First-principles data

The reaction O-H* + SnCl4 → O-SnCl3* + HCl on a-SiO2 with a surface OH coverage of 4.1 per nm² (cell footprint 1.45 nm², gas pressure set to 10 Pa) was studied in transition-state theory on r²SCAN+rVV10 (remark: this method missed its lab check on sticking probabilities; a lower path may exist; one patch of a glass that a learned potential made; the slab has a lower form), where its Arrhenius activation energy of the reaction from the adsorbed state at 250 °C equals 0.57 eV, its base-10 logarithm of the Arrhenius A factor for reaction from the adsorbed precursor state in s⁻¹ at 250 °C equals 11.8, its base-10 logarithm of the unimolecular rate constant from the adsorbed state in s⁻¹ at 250 °C equals 6.3, its lg(k_rev/s⁻¹), T = 250 °C equals 11.5 and its log10 of the reactive sticking probability at 250 °C equals -4.3.
Na_Hf in monoclinic hafnium oxide (chemical potentials referenced to the elemental phases) was studied in HSE06 (remark: a hybrid suits this metal reservoir poorly; not checked against measurements), where its midgap formation energy equals 7.74 eV, its equilibrium charge state for a mid-gap Fermi level equals -3 e, its formation energy (charge +1, Fermi level at VBM) equals 10.89 eV, its formation energy (charge 0, Fermi level at VBM) equals 11.57 eV, its formation energy (charge -1, Fermi level at VBM) equals 13.02 eV and its formation energy (charge -3, Fermi level at VBM) equals 16.26 eV.
Within harmonic transition-state theory on rev-vdW-DF2, the reaction AlHCl2* → AlHCl* + Cl* on Cu(111) (remark: this method missed its lab check on barriers) is found to have a log10 of the forward rate coefficient in s⁻¹ at 200 °C of 8.9, a log10 of the forward rate coefficient in s⁻¹ at 300 °C of 9.5, a log10 of the forward rate coefficient in s⁻¹ at 400 °C of 9.9, a log10 of the reverse rate coefficient in s⁻¹ per surface site at 300 °C, for unit coverages of the reacting species of 12.0 and a log10 of the reactive sticking probability at 300 °C of 0.0.
gaseous InH2(NH2) was studied in PBE0-D3(BJ), where its total dipole moment equals 0.30 D, its energy of the highest occupied molecular orbital equals -6.99 eV, its calculated HOMO-LUMO energy gap equals 5.84 eV, its zero-point vibrational energy (ZPVE) equals 95.4 kJ mol⁻¹, its S⦵(298 K) equals 282 J/(mol K) and its harmonic frequency of the strongest IR band equals 1847 cm^-1.
An ordered alloy with In on 1 of 4 Ga sites in GaN (P63mc) (wurtzite structure, neutral Ga3InN4 cell of symmetry P3m1, In fills whole (0001) planes, in tension along [0001], other stresses relaxed) was studied in r2SCAN, where its length of the most stretched In–N bond at 17.5% tensile strain equals 2.959 angstrom.
Within LAK + Boltzmann transport with a constant relaxation time, BaPtSi3 (I4mm, #107) (r2SCAN-relaxed structure) (remark: the same calculation in r2SCAN missed its lab check on Hall coefficients for a constant mean free path) is found to have a low-field ordinary Hall constant at 295 K for a field applied along the a direction (positive if hole-like) of 1.86 ×10⁻¹⁰ m³/C, an ordinary Hall resistivity per unit field ρH/B at 295 K for weak B along c (negative for electron-like conduction) of 4.90 ×10⁻¹⁰ m³/C and a directional mean of the ordinary Hall coefficient for ωcτ ≪ 1 at 295 K (RH < 0 for electrons) of 2.87 ×10⁻¹⁰ m³/C.
Within rev-vdW-DF2, the reaction H2* → 2 H* on Mo(321) precovered with 7.2 C per nm² (1.11 nm² cell) (remark: not checked against measurements; the surface itself rearranges) is found to have an energy of reaction with all species adsorbed separately of -0.74 eV.
Within r²SCAN+rVV10, manganese-doped ZrO2 in the polar Pca2_1 phase, Mn on 3.12% of cation sites with compensating V_O on 1.56% of O sites (fully relaxed, single Zr31MnO63 SQS) (remark: not checked against measurements) is found to have a Hill-averaged bulk modulus of 206 GPa and a G_VRH of 102 GPa.
VRh3 (Pm-3m, #221) was studied in RPBE + Boltzmann transport (remark: the same calculation in r2SCAN missed its lab check), where its electron mean free path λ at 295 K, from the ρλ product and the phonon-limited resistivity equals 7.78 nm and its current-weighted electron MFP at 295 K equals 9.04 nm.
The reaction [C2H3O2]* + Ru(C6H6)(chd) → [C2H3O2]Ru(C6H6)* + chd (Ru(C6H6)(chd) = (benzene)(1,3-cyclohexadiene)ruthenium) at a full inhibitor layer of acetic acid (bound by AcOH → C2H3O2* + ½ H2; 5.6 per nm²) on clean (100) surface of TiN (cell footprint 1.78 nm², gas pressure set to 10 Pa) was studied in transition-state theory on optB88-vdW//r²SCAN+rVV10 (remark: not checked against measurements; a higher saddle may lie on the way; from a constrained structure, not a true saddle; the constraint may raise the top; with estimated vibrations), where its Arrhenius activation energy of the reaction from the adsorbed state at 250 °C equals 4.32 eV, its base-10 logarithm of the unimolecular rate constant from the adsorbed state in s⁻¹ at 250 °C equals -28.6 and its log10 of the reactive sticking probability at 250 °C equals -41.0.
Within HSE06, As_Zr in m-zirconia (charge 0, spin 1/2, about C1 symmetry, nucleus: Zr with 7 O at 2.04 to 2.27 Å, 3.68 Å from the atom with the most spin) (remark: this charge is never the stable one) is found to have a quadrupole interaction constant eQV_zz/h for zirconium-91 of 24.6 MHz, a ηQ of 0.54, a local spin population from Voronoi analysis of 0.008 electrons, a local s-channel spin population (PAW-sphere projection) of 0.002 electrons, a net p-electron spin within the atom's projector augmented-wave sphere of 0.001 electrons and an integrated d spin density inside the atomic PAW sphere of 0.005 electrons.
An O atom (bonded to 2 In and 2 Ga; 2.65 Å from the defect) at an O vacancy holding two H (charge 0; as two H on metals; the missing O was bonded to 2 In and 2 Ga; nearest metals Ga at 1.8 Å, In at 2.1 Å, Ga at 2.4 Å, In at 2.5 Å and In at 3.6 Å) in amorphous phase of InGaZnO4 (270 K/ps quench) was studied in HSE06 on r²SCAN geometries (remark: such values missed their lab check; a learned potential made the glass), where its ¹⁷O NMR quadrupolar coupling parameter C_Q equals 4.58 MHz.
Within ωB97M-V/SMD//B3LYP-D4 with no outer waters, the C3H6NO2 monoanion in an aqueous medium (singlet; ligand, in any protonation state: L-alaninate) is found to have an energy of the highest occupied molecular orbital of -9.095 eV, a LUMO energy level (E_LUMO, potentially a diffuse state) of 1.220 eV, an implicit-solvent free energy of solvation of -305.9 kJ mol⁻¹ and a molecular dipole moment referenced to the center of mass of 9.44 D.
polar orthorhombic (Pca21) ZrO2 with Sc on 6.25% of the cation sites and compensating vacancies on 1.56% of the O sites ((001) film at +1% biaxial strain, one quasi-random Zr30Sc2O63 cell, single domain, axis 1 the long one and 3 along the polarization as counted from fluorite) was studied in r2SCAN (remark: not checked against measurements), where its out-of-plane d33,f of a substrate-clamped film equals -4.40 pm/V.
Within PBEsol, h-BN-like GaN with 8.33% Gd substitution on the cation sublattice, layers constrained to be planar (Ga44Gd4N48 SQS supercell, one configuration, coherent with wurtzite (0001) at 0% biaxial strain) (remark: not checked against measurements) is found to have an a lattice parameter of 3.239 angstrom and a unit-cell parameter c of 5.158 angstrom.
The etch step (*Ge)2(*GeH)Si(OH) + H2O(g) + H2O(g) → (*Ge)(*GeH)Si(OH)2 + *GeH + H2O(g) (H2O breaking the Si-Ge back bond, with a second H2O as the proton's relay) on Si0.5Ge0.5(100)-(2×1), with one H on each dimer atom (at the Si that starts bonded to O at 1.66, Ge at 2.39, Ge at 2.39 and Ge at 2.46 Å, whose 2.39 Å bond breaks, 1.22 nm² cell) was studied in r²SCAN+rVV10 (remark: this method missed its lab check on barriers; one random arrangement of the alloy), where its activation energy from the adsorbed state equals 1.40 eV, its ΔETS vs. isolated reactants equals 0.39 eV and its reverse barrier height measured from the adsorbed product state equals 1.19 eV.